{"compound": "FeB-type YNi", "space_group": "Pnma", "method": "r2SCAN", "formation energy [eV per atom]": -0.37}